DFT results

NaCl-type ScSb, H_i center by r2SCAN+rVV10 -> binding energy Eb of one inserted H atom -0.99 eV, relaxation volume Ω_rel of an interstitial hydrogen atom 1.5 Å^3, Δμ_tot of the cell upon incorporation of a single H atom 0.00 Bohr magnetons
orthorhombic PbO (lead oxide) (space group Aem2, no. 39) by G0W0 with spin-orbit coupling -> calculated E_gap 2.49 eV [measured: PbO (litharge (α, tetragonal), P4/nmm): band gap = 1.9 eV]
Sr4NiPd3B4N4 (space group Pccm) by r²SCAN -> V/N 14.4 Å³ per atom
CdZnGaAsS2 (space group P3m1) by r²SCAN -> ΔEf -0.70 eV/atom
ThNi (space group Cmcm) by r²SCAN -> average energy of a set of vacancies 1.60 eV
orthorhombic NaGeB3O7 (space group Pna21, no. 33) by HSE06 -> calculated E_gap 6.54 eV
monoclinic FeRu2OsGeSi3 (1 0 0) surface (space group P21, no. 4) by RPBE -> RPBE-calculated carbon adsorption energy ΔE_C* 2.99 eV
orthorhombic CoFe4Te4 (cobalt iron telluride) (space group Pmm2, no. 25) by r²SCAN -> calculated min. direct gap 0.51 eV